Simulation summary

| formula | space group | case | method | remark | result |
|---|---|---|---|---|---|
| Zn4As2IBr | No. 82 | -0.8% biaxial strain in the (100) plane | DFT-LDA | - | energy relative to the unstrained cell 0.537 meV/atom; mean in-plane stress, positive in tension -0.437 GPa |
| 4H-Ag | No. 194 | -2% biaxial strain in the (0001) plane | DFT (PBEsol) | doubtful | energy relative to the unstrained cell 9.457 meV/atom |
| Ga4NP2Sb | No. 156 | +2% uniaxial strain along [1-100], other dimensions held | MACE-MPA-0 (machine-learned potential) | - | energy relative to the unstrained cell 1.735 meV/atom; uniaxial stress, positive in tension 1.331 GPa |
| zinc-blende CdSe | - | +3% biaxial strain in the (111) plane, other dimensions held | bond-order (force field) | - | energy relative to the unstrained cell 17.88 meV/atom; mean in-plane stress, positive in tension 3.243 GPa |